Calculated properties

Q: What does HSE06 on r²SCAN geometries give for an In atom (neighbours O at 2.14, 2.17, 2.18, 2.18, 2.19 and 2.29 Å; nearest metal In at 3.22 Å; 3.72 Å from the defect) at interstitial H (charge 0; as H on metal; nearest metals Zn at 1.9 Å, In at 2.7 Å, Ga at 2.9 Å, Ga at 3.2 Å and In at 3.2 Å) in amorphous InGaZnO4 (remark: a learned potential made the glass; the structure isn't a minimum in HSE06; this method's Ga and In couplings were 30 to 70% too small in two measured radicals; the isotropic part lacks core polarization; this form is never the stable one in HSE06)?
A: The isotropic ¹¹⁵In HFCC is -18.1 MHz, the smallest-magnitude eigenvalue of the In-115 hyperfine matrix is -17.5 MHz, the A_mid(¹¹⁵In) (hyperfine principal value of intermediate magnitude) is -18.2 MHz and the principal ¹¹⁵In hyperfine coupling constant of greatest magnitude is -18.5 MHz.